Computed values

r2SCAN gives dissolved Ir in MoC (P-6m2) (rich limits set by the pure elements or spontaneous vacancies, ignoring other compounds) (remark: not checked against measurements) an activation energy for interstitial diffusion at equilibrium under Mo-rich conditions, referenced to the most stable site of 9.10 eV and an activation energy for interstitial diffusion at equilibrium under C-rich conditions, referenced to the most stable site of 9.53 eV.
rev-vdW-DF2//r2SCAN+rVV10 predicts that the etch step (*CH2)Si(CH3)3 + HF(g) + NH3(g) → *CH3 + NH3(g) + SiF(CH3)3(g) (HF breaking the last Si-C back bond, with NH3 as the proton's relay) on SiO2(101) surface in the α-cristobalite phase with a silanol number of 4.9 OH/nm² (single silanols) (1.63 nm² slab model) (remark: not checked against measurements) has an E(slab with both reactants co-adsorbed) − E(slab) − ΣE(isolated molecules) of -1.59 eV, an energy of reaction for infinitely separated reactants and products of -1.20 eV, a reaction energy ΔE at the most favourable site found (isolated reactants to isolated products) of -1.26 eV, an E(adsorbed products) − E(separated reactants) of -2.14 eV and an E(both gaseous products desorbed) − E(both adsorbed) of 0.94 eV.